Computed values

According to PBEsol on HSE06 geometries, a Si–vacancy defect pair (Si_La–V_La) in hexagonal lanthanum sesquioxide (charge -1, spin 1/2, about C1 symmetry, nucleus: La with 7 O at 2.37 to 3.04 Å, 3.04 Å from the atom with the most spin) (remark: this charge is never the stable one; the isotropic part lacks core polarization) has a ¹³⁹La isotropic hyperfine coupling constant of -1.15 MHz and an anisotropic ¹³⁹La hyperfine coupling constant b (A∥ = a + 2b) of 1.91 MHz.